Calculated properties

r²SCAN on r²SCAN+rVV10 geometries run on α-cristobalite SiO2(101) with 2.4 OSiMe3 and 2.4 OH per nm², O atom (in C5H8O2; bonded to H and C; donating an H bond to O) of reacted acetylacetone (enol) (turned into C6H11O2 (with CH3 from the slab, on Si)), coverage 0.61 per nm² (remark: one of several forms of this termination; other products may be lower) finished: initial-state Bader charge of O (no core hole) = -1.25 e, atoms-in-molecules (AIM) charge on O with the core vacancy present and its charge counted = -0.77 e, change in adsorbate Bader electron population from the ground state to the core-hole state (overestimates electron transfer) = 0.16